Computed values

| formula | space group | functional | remark | result |
|---|---|---|---|---|
| Fe6Ga2Al | P-3m1 | r2SCAN meta-GGA | - | largest atomic moment 2.76 μB; magnetisation 1.56 T; size of the spin polarisation at Fermi level 36 %; lead of parallel spins over the best other order 40 meV per magnetic atom |
| Er3NiGaS7 | P63 | r2SCAN+rVV10 | 4f moments left out | largest atomic moment 1.35 μB; magnetisation 0.00 T; lead of parallel spins over the best other order -36 meV per magnetic atom |
| Mg2Ni6B | Fm-3m | r2SCAN+rVV10 | the magnetic order is undecided | largest atomic moment 0.12 μB; magnetisation 0.07 T; size of the spin polarisation at Fermi level 77 %; lead of parallel spins over the best other order 2 meV per magnetic atom |
| CoCu3 | R-3m | r2SCAN meta-GGA | the magnetic order is undecided | largest atomic moment 1.95 μB; magnetisation 0.00 T; size of the spin polarisation at Fermi level 0.00 %; lead of parallel spins over the best other order -2 meV per magnetic atom |
| Nd2CoMnO6 | P21/c | r2SCAN+U | 4f moments left out | largest atomic moment 2.76 μB; magnetisation 0.60 T; lead of parallel spins over the best other order 22 meV per magnetic atom |
| URh2Sn | I4/mmm | r2SCAN meta-GGA | - | largest atomic moment 2.06 μB; magnetisation 0.41 T; size of the spin polarisation at Fermi level 43 %; lead of parallel spins over the best other order 22 meV per magnetic atom |
| FeCo6 | C2/m | revTPSS | - | largest atomic moment 2.69 μB; magnetisation 2.07 T; size of the spin polarisation at Fermi level 72 %; lead of parallel spins over the best other order 129 meV per magnetic atom |
| TiFeBe2 | Fm-3m | r2SCAN meta-GGA | - | largest atomic moment 2.35 μB; magnetisation 0.00 T; size of the spin polarisation at Fermi level 0.00 %; lead of parallel spins over the best other order -37 meV per magnetic atom |